First-principles data

Within transition-state theory on RPBE//r2SCAN+rVV10, the etch step (*Si)SiCl3 + *Ge-Cl → *Si-*Ge + SiCl4(g), where the two that stay were already bonded before the step (SiCl4 leaving, with a neighbour's Cl; once the site has reacted with 2 HCl) on Si₀.₅Ge₀.₅(100)-(2×1):Cl (one Cl per dimer atom) (starting coordination of the Si site: 3 Cl at 2.04, 2.04, 2.04 Å + 1 Si at 2.38 Å, scissile bond 2.38 Å, A_cell = 1.22 nm²) (remark: r2SCAN+rVV10 missed its lab check on barriers; includes the strain of a crowded layer; one random arrangement of the alloy) is found to have a lg(k/s⁻¹) for surmounting the energy barrier at 25 °C of 0.8, a lg(k/s⁻¹) for surmounting the energy barrier at 250 °C of 6.1 and a lg(k/s⁻¹) for surmounting the energy barrier at 600 °C of 9.0.
Within DFT-LDA, oxygen-deficient antipolar Pbca Hf₀.₅Zr₀.₅O₂ with cation fractions of 6.25% La and 3.12% Ce compensated by vacancies at 1.56% of the oxygen positions (relaxed lattice parameters and positions (zero stress), one Zr₁₅Hf₁₄La₂CeO₆₃ SQS, no configurational averaging) (remark: not checked against measurements) is found to have a smallest of the three pseudocubic lattice parameters of 5.012 Å, a median of the three pseudocubic lattice parameters of 5.085 Å and a longest edge of the pseudocubic cell of 5.224 Å.
Within HSE06 on r2SCAN geometries, an In atom (bonded to 5 O; to 6 O without the defect; 2.17 Å from the defect) at an O vacancy with one H 3.5 Å away (charge -1; as H on metal; the missing O was bonded to 3 In and 1 Ga; the metals nearest to the vacant site are In at 1.6 Å, In at 1.8 Å, In at 2.2 Å, Zn at 3.5 Å and Ga at 3.6 Å) in amorphous InGaZnO₄ (a-InGaZnO₄) (remark: such values missed their lab check, which had only other elements; a learned potential made the glass; metals trap two of the electrons, and in HSE06 such forms are almost never as stable as charge +1) is found to have a ¹¹⁵In quadrupolar coupling constant C_Q of -166 MHz.
[VO(HPO₄)(H₂O)₄](aq) (distorted octahedral, doublet, ligand bound by 1 phosphoryl O, protonated at phosphoryl O; ligand, in any protonation state: phosphate) was studied in B3LYP-D4/C-PCM with no outer waters, where its O–H bond length for the most positively charged H equals 0.972 Å, its zero-point energy equals 345.3 kJ mol⁻¹ and its CN_V equals 6.
A Fe interstitial defect in MoN [No. 62] was studied in PBEsol on r2SCAN geometries (remark: not checked against measurements; the perfect host can distort, which makes this less sure), where its heat of solution of Fe from bulk iron equals 3.08 eV.
Within DFT (r2SCAN), substitutional Ni on Al sites at the Σ3 (111)[1-10] STGB in CsCl-structured RuAl (with 3.24 solute atoms per square nanometre) is found to have a nearest-neighbour Ni–Ru spacing (minimum) of 2.47 Å, a nearest-neighbour Ni–Al spacing (minimum) of 3.00 Å, a QTAIM (Bader) atomic charge of the Ni solute of 0.04 e, an additional expansion perpendicular to the boundary plane vs. the clean boundary of -0.06 Å and a magnetic moment of the Ni solute of 0.17 Bohr magnetons.
the W monomer on Cu(111) with a quarter of the first-layer atoms replaced by Au was studied in transition-state theory on PBEsol with r2SCAN+rVV10's prefactor (remark: not checked against measurements; the added element's arrangement is assumed), where its single-path hopping rate in the most favorable direction at 25 °C equals 3.3e+08 s⁻¹, its single-path hopping rate in the most favorable direction at 100 °C equals 1.8e+09 s⁻¹, its single-path hopping rate in the most favorable direction at 250 °C equals 1.2e+10 s⁻¹ and its single-path hopping rate in the most favorable direction at 400 °C equals 3.6e+10 s⁻¹.
A Lu–Sc defect pair (Lu_{Hf}–Sc_{Hf}) in monoclinic HfO₂ (charge -1, spin 1/2, about C1 symmetry, nucleus: Hf with 7 O at 2.03 to 2.27 Å, 3.87 Å from the atom with the most spin) was studied in r2SCAN on HSE06 geometries (remark: this charge is never the stable one; the isotropic part lacks core polarization), where its ¹⁷⁷Hf isotropic hyperfine parameter a_iso equals -3.35 MHz and its axial part (A∥ − A_iso)/2 of the ¹⁷⁷Hf hyperfine tensor equals 0.03 MHz.
Within rev-vdW-DF2, the step HCOOH* → COOH* + H* on p-cymene-precovered Ru(10-15) (0.6 p-cymene/nm²) (1.69 nm² cell, cymene: p-cymene) (remark: this method missed its lab check on clean surfaces' barriers; an adsorbed state may be short-lived; the search may have missed a lower arrangement of the layer) is found to have an activation barrier relative to the adsorbed reactant of 0.39 eV.
Within hybrid DFT (HSE06), a N–Zr defect pair (N_{O}–Zr_{Si}) in alpha-quartz SiO₂ (charge +2, spin 1/2, about C1 symmetry, nucleus: N with 1 O at 1.32 Å, 1 Si at 1.79 Å and 1 Zr at 2.17 Å, part of the defect and with the most spin) is found to have an isotropic ¹⁴N hfcc of 29.9 MHz, an axial part b of the ¹⁴N hyperfine interaction (A∥ = a_iso + 2b) of 31.7 MHz, a C_Q(¹⁴N) of -5.58 MHz, a quadrupolar asymmetry parameter η_Q of 0.69, a Voronoi atomic spin population ρ of 0.615 electrons and an integrated s spin density inside the atomic PAW sphere of 0.018 electrons.
the reaction of HCl with Ti(OH)₂F–OTi(OH)₃ (model compound for TiO₂) that cleaves the Ti–O linkage in aqueous solution (3 extra explicit H2O, [preassociated etchant] = 1 M, via initial coordination of the entering group to the metal) was studied in ωB97M-V/SMD//B3LYP-D4 (remark: this method missed its lab check; includes the metal's uptake of water; the metal may hold too few waters; forms with a further bridge, which can be much lower, were left out), where its electronic energy of the entrance-channel complex relative to the separated-reactant asymptote equals -119.1 kJ mol⁻¹, its ΔE‡_el (separated reactants → TS1, Ti-Cl bond formation) equals -69.3 kJ mol⁻¹, its E_el(intermediate) − E_el(separated reactants) with the bond intact and a new non-H2O ligand on the metal equals -107.9 kJ mol⁻¹, its relative electronic energy of TS2 (Ti-O scission, separated reactants as zero) equals -78.0 kJ mol⁻¹ and its ΔE_el(separated reactants → product complex) equals -85.5 kJ mol⁻¹.
A Pt atom occupying an Al lattice site in alpha-Al₂O₃ [No. 167] was studied in DFT (r2SCAN), where its net atomic charge of Pt from Bader analysis, defect charge state -5 equals -1.59 e.
interstitial H near the Al₂O₃/In₀.₅Ga₀.₅As(110) interface (0.3 Å into the amorphous Al2O3 from interface 2, the lower (110) face of In0.5Ga0.5As against Al2O3, bonded to 1 As at charge +1, bonded to 1 As at charge -1) was studied in HISS (remark: one site in one model; shallow levels aren't counted), where its q (E_VBM ≤ E_F ≤ E_CBM, In₀.₅Ga₀.₅As) equals 1 e.
Within rev-vdW-DF2, CH₃C(O)₂CHC(CH₂)O* → CH₃C(O)₂CHC(CH)O* + H* on Ir(100) is found to have a C-H separation at the saddle point for the dissociating bond of 1.49 Å, a modulus of the imaginary harmonic frequency of the transition structure on a rigid slab of 780 cm⁻¹, a net QTAIM charge on the adsorbate in the transition state of -1.31 e and a zero-point vibrational energy correction to the forward reaction barrier of -0.15 eV.
Within DFT (r2SCAN), Si_2O≡Si dangling bond near the Si(001)/SiO₂ interface (1.2 Å into the Si from interface 1, total charge 0, reaction: Si-Cl + H2O → Si-OH + HCl) (remark: one path at one site in one model; an end point may not be fully relaxed; not checked against measurements) is found to have an E(initial) w.r.t. isolated passivated site (q = 0) + gas-phase H₂O of -0.48 eV, an energy of the transition state with respect to a lone neutral passivated site and a free H₂O molecule of 0.76 eV and a final-state energy minus the summed energies of the separate neutral passivated site and gas-phase H₂O molecule of 0.62 eV.
Vacancy-assisted Sc migration in Zr [No. 194] (substitutional on the Zr site, paired with V_Zr) was studied in PBEsol on r2SCAN geometries (remark: not checked against measurements), where its migration energy in the (001) plane equals 0.60 eV, its upper limit on the migration energy for diffusion in all three dimensions equals 0.63 eV, its energy of the highest solute–vacancy exchange transition state above the lowest-energy solute–vacancy pair equals 0.60 eV and its solute–vacancy binding energy (positive = attractive) equals -0.01 eV.
silicon diffusion along the Σ5 (210)[001] symmetric tilt grain boundary in fcc rhodium was studied in DFT (r2SCAN) (remark: this method missed its lab check), where its diffusion activation energy along [001], including any defect formation equals 1.48 eV, its diffusion activation energy along [1-20], including any defect formation equals 2.22 eV, its activation energy difference relative to bulk diffusion, along the easiest direction equals -1.38 eV and its Q_gb,min − Q_bulk + E_seg equals -2.29 eV.
Cl_O in amorphous In-Ga oxide (In:Ga = 1:5) (O site originally coordinated by three Ga at 1.91, 2.06 and 2.07 Å and one In at 2.33 Å) was studied in DFT (r2SCAN) (remark: a learned potential made the glass; not checked against measurements; one site in one model; includes a lasting rearrangement of the glass), where its Fermi level, counted upwards from the conduction band minimum, at which the ion takes two electrons and parts into a neutral O vacancy and a distant ion (charge +1) equals 0.82 eV.
Bi on Ge's site next to a vacancy of Ge in diamond-cubic Ge [Fd-3m] (at the measured lattice, charge -2, spin 1/2, about Cs symmetry, nucleus: Ge with 4 Ge at 2.45 to 2.46 Å, 4.24 Å from the atom with the most spin, mean of 2 alike) was studied in r2SCAN on HSE06 geometries (remark: probably depends on the cell's size; sensitive to the k-mesh), where its Voronoi atomic spin population ρ equals 0.017 electrons.
A C atom (bonded to 1 H at 1.09 Å and 3 Si at 1.88 Å; bonded to the added H; 4.0 Å into the 4H-SiC from the interface) at interstitial H (charge +1; 2.9 Å into the 4H-SiC from the interface) in a stack of SiO2 on 4H-SiC(1-100) was studied in PBEsol ΔSCF on HSE06 geometries (remark: atoms' shifts narrowly missed their lab check; one small model of the interface), where its C 1s binding energy shift with respect to the same atom without the defect equals 0.77 eV, its initial-state component of the C 1s CLS vs. the same atom in the defect-free cell equals 0.72 eV and its final-state component of the C 1s CLS vs. the same atom in the defect-free cell equals 0.05 eV.
Ge migration by the interstitial mechanism in zinc-blende GaAs [F-43m] (path: the lowest for long-range travel, charge 0) was studied in DFT (r2SCAN), where its E_m equals 0.78 eV.
the reaction MoO2(acac)2* → MoO(acac)2* + O* on Mo(110) precovered with 4.6 NH per nm² (1.75 nm² cell, acac: acetylacetonate) was studied in rev-vdW-DF2 (remark: the barrier may be too high, as the path starts above the reactants' lowest state; the layer rearranges into a higher form than its reference, and a lower one may exist), where its Mo-O separation at the saddle point for the dissociating bond equals 3.02 Å, its modulus of the imaginary harmonic frequency of the transition structure on a rigid slab equals 175 cm⁻¹, its net QTAIM charge on the adsorbate in the transition state equals -2.62 e and its zero-point vibrational energy correction to the forward reaction barrier equals -0.02 eV.
the fourth intermediate in the aqueous cleavage of the Si-O bond of Si(OSiH3)F2-OSiH3 (a cluster model of SiO2) by acid hydrolysis with H3O⁺ (1 further explicit water, etchant at 1 mol/L, associative path; at this point: adduct) was studied in ωB97M-V/SMD//B3LYP-D4, where its Si–O(leaving group) Wiberg bond index equals 0.70, its central Si atomic charge (IAO) equals 2.01 e and its IAO charge on the leaving O equals -1.01 e.
Within B3LYP-D4/C-PCM with no outer waters, [Ru(C₂H₆O₇P₂)(H₂O)₄](aq) (octahedral, singlet, ligand bound by 2 phosphoryl O, protonated at alcohol O and phosphoryl O ×2; ligand, in any protonation state: 1-hydroxyethane-1,1-diphosphonate) is found to have a harmonic frequency of the highest-energy normal mode of 3800 cm⁻¹.